Computed values

formula & system & theory & remark & result \\
\hline
amorphous Si3N4 functionalized with NH2 (4.3/nm²) and NH (4.3/nm²) & etch step (*N)2Si(OH)2 + H2O(g) → (*N)Si(OH)3 + *NH (H2O breaking the Si-N back bond, with a neighbouring group of the surface as the proton's relay; once the site has reacted with 1 H2O), Si site, starting coordination 2 O (1.65, 1.66 Å) + 2 N (1.74, 1.74 Å), rupture of the 1.74 Å bond, lateral cell area 1.16 nm² & r²SCAN+rVV10 & one patch of a glass that a learned potential made; one site of one small amorphous model; the surface is metastable, as it has a lower form & highest occupied level of the slab (before the step, relative to vacuum) -4.54 eV; lowest unoccupied level of the slab (before the step, relative to vacuum) -0.81 eV \\
hydroxylated α-quartz SiO2(10-10) with 7.6 vicinal silanols nm⁻² & etch step (*O)Si(OH)3 + H2O(g) + H2O(g) → *OH + H2O(g) + Si(OH)4(g) (H2O breaking the last Si-O back bond, with a second H2O as the proton's relay; once the site has reacted with 2 H2O), lateral cell size: 1.31 nm² & r²SCAN+rVV10 & other bonds change too & highest occupied level of the slab (after the step, with any gaseous product gone, relative to vacuum) -8.13 eV; lowest unoccupied level of the slab (after the step, with any gaseous product gone, relative to vacuum) -1.80 eV; change in the cell's outward dipole (after the step, with any gaseous product gone, from the surface before the step) -0.08 e Å \\
hydroxylated α-Al2O3(0001) surface bearing 15.3 bridging OH per nm² & reaction O-H* + InEt3 → O-InEt2* + C2H6 (first ligand exchange), computational cell spanning 1.37 nm^2 & r²SCAN+rVV10 & - & highest occupied level of the slab (before the step, relative to vacuum) -5.57 eV; lowest unoccupied level of the slab (before the step, relative to vacuum) -0.60 eV; change in the cell's outward dipole (at the transition state, from the surface before the step) -0.32 e Å \\